V2H (space group C222), -2.4% biaxial strain in the (100) plane
functional: GGA-PBE
V/N: 10 Å3/atom

intermetallic Pr3Co5Ga (space group No. 74)
functional: GGA-PBE
enthalpy of formation: 0.0 eV atom⁻¹

As4 Mg2 Si1 Sn1 (space group No. 5)
functional: revTPSS
harmonic average of the effective mass of holes over crystal directions: 0.208 m_0

LiNiTaO4 (space group C2)
functional: PBE+U
a-axis length: 8.902 Å
cell parameter along the b axis: 8.644 Å
lattice constant c: 8.278 Å
conventional unit-cell parameter β: 90.20 °

B1 In2 O1 Ti4 (space group No. 164)
functional: GGA-PBE
electronic density of states at the Fermi level N(E_F): 0.567 states/eV per atom

Hg1 I1 P1 Sr1 (space group No. 25)
functional: r²SCAN+D3(BJ)-ATM
enthalpy of formation: -0.9 eV atom⁻¹

Sr2TiRuO6 (space group P4/mmm), +3% biaxial strain in the (001) plane
functional: GGA-PBE
DOS within ~0.2 eV of E_F: 0.341 states/eV per atom
strain energy per atom: 21.81 meV atom⁻¹
direction-averaged in-plane stress σ_ip (positive for tension): 9.026 GPa

rubidium potassium sulfide (RbKS3) (space group No. 36), -1.5% strain applied along the [001] axis
functional: GGA-PBEsol
lowest zone-centre optic mode frequency (negative when imaginary): 53.29 cm-1
average electronic part of the relative permittivity: 4.259
polarization-averaged long-wavelength refractive index: 2.064